Computed values

HfTa2Nb2N5 (No. 107) (under biaxial strain of +1.6% in the (001) plane, other dimensions fixed) was studied in revTPSS (remark: doubtful), where its density of states within about 0.2 eV of the Fermi level equals 0.380 states/eV per atom.

NaSn2As2 (No. 166) (at a pressure of 3 GPa) was studied in rSCAN, where its density of states within about 0.2 eV of the Fermi level equals 0.284 states/eV per atom.

Within LDA, LiIn (Fd-3m) is found to have a density of states within about 0.2 eV of the Fermi level of 0.208 states/eV per atom and a mean Fermi velocity of 6.413 10⁵ m/s.

Within LDA+U, La2FeAlO6 (No. 123) is found to have a density of states within about 0.2 eV of the Fermi level of 0.038 states/eV per atom and a spin polarisation near the Fermi level of -6.01 %.

Heusler Ni2CuSn was studied in PBEsol, where its density of states within about 0.2 eV of the Fermi level equals 0.533 states/eV per atom and its mean Fermi velocity equals 6.305 10⁵ m/s.

Within LDA (VWN), ordered Si0.5Ge0.5 (No. 119) (in the unit cell of SiSn) is found to have a density of states within about 0.2 eV of the Fermi level of 0.488 states/eV per atom and a mean Fermi velocity of 11.15 10⁵ m/s.

Within PBEsol, IrCuAl5 (Cm) is found to have a density of states within about 0.2 eV of the Fermi level of 0.330 states/eV per atom.

Within LDA, Ag6InSn (No. 123) (+3% biaxial strain parallel to (001)) is found to have a density of states within about 0.2 eV of the Fermi level of 0.299 states/eV per atom, an energy relative to the unstrained cell of 5.343 meV/atom and a mean in-plane stress, positive in tension of 1.556 GPa.

Within revPBE, RuCuGa4 (Pmmm) is found to have a density of states within about 0.2 eV of the Fermi level of 0.351 states/eV per atom.

NiCo2SiGe (P3m1) was studied in LDA, where its density of states within about 0.2 eV of the Fermi level equals 0.760 states/eV per atom.

rock salt germanium carbide was studied in revPBE, where its density of states within about 0.2 eV of the Fermi level equals 0.397 states/eV per atom and its mean Fermi velocity equals 6.973 10⁵ m/s.

Au4MnO4 (No. 121) (uniaxial strain ε = +0.75% along [001]) was studied in PBE, where its density of states within about 0.2 eV of the Fermi level equals 0.404 states/eV per atom, its spin polarisation near the Fermi level equals 61.13 %, its largest spin moment on one atom equals 0.637 μB, its energy relative to the unstrained cell equals 0.098 meV/atom and its uniaxial stress, positive in tension equals 0.416 GPa.

Within PBEsol, NiMoP2 (No. 194) (uniaxial strain ε = +1.2% along [0001]) is found to have a density of states within about 0.2 eV of the Fermi level of 0.312 states/eV per atom, an energy relative to the unstrained cell of 1.705 meV/atom and a uniaxial stress, positive in tension of 2.964 GPa.

Within r²SCAN+rVV10, TaNbW5Mo (No. 160) (+1.6% biaxial strain parallel to (0001)) is found to have a density of states within about 0.2 eV of the Fermi level of 0.380 states/eV per atom.

Within WC, WMo5 (No. 12) (+3% biaxial strain parallel to (100)) is found to have a density of states within about 0.2 eV of the Fermi level of 0.606 states/eV per atom.

KScPb2O6 (No. 38) was studied in revPBE (remark: doubtful), where its density of states within about 0.2 eV of the Fermi level equals 0.056 states/eV per atom.